First-principles data

Q: What does r2SCAN give for LaAl5 intermetallic (P6/mmm)?
A: The mean atomic volume is 20.0 Å^3/atom.

Task: estimate the r2SCANh result for LiCaFeF6 (P-31c).
Answer: mean atomic volume 12.2 Å^3/atom

Q: What does r2SCAN+rVV10 give for the barium bismuth oxide Ba3Bi2O8 (R-3m)?
A: The mean atomic volume is 18.2 Å^3/atom.

Q: What does r2SCAN+rVV10 give for PCl2F (Pnma)?
A: The mean atomic volume is 24.0 Å^3/atom.

Q: What does r2SCAN give for Li2SiS3 (Cmc21)?
A: The mean atomic volume is 19.6 Å^3/atom.

Q: What does r2SCAN give for MgZr4Co2In4 intermetallic (P2/m)?
A: The mean atomic volume is 20.3 Å^3/atom.

Task: estimate the LAK result for MgBeSi2P4 (I-4).
Answer: mean atomic volume 19.0 Å^3/atom

Q: What does r2SCAN give for BaGaGe (P63/mmc)?
A: The mean atomic volume is 27.9 Å^3/atom.